Simulation summary

When the complex formed by interstitial H and interstitial H in monoclinic zirconia (space group P2$_1$/c) (charge -1, spin 1/2, about C1 symmetry, nucleus: Zr with 7 O at 2.05 to 2.28 Å, 5.72 Å from the atom with the most spin) is calculated with PBEsol on HSE06 geometries (remark: hardly checked against measurements for such a metal; this charge is never the stable one; the orbital term is left out, and may be large; the isotropic part lacks core polarization), the ⁹¹Zr anisotropic hyperfine coupling constant b (A∥ = a + 2b) is 0.44 MHz.